First-principles data

a B-substituted Si dangling-bond center (two C and one N back-bond neighbors) near the interface of nitrided SiO₂ with the (112̄0) face of 4H-SiC (d = 0.7 Å into 4H-SiC from interface 2) was studied in r2SCAN (remark: one site in one model; not checked against measurements), where its passivation reaction energy (negative if exothermic) exchanging atoms with α-rhombohedral B and Si (Fermi level at mid-gap of 4H-SiC) equals -0.13 eV.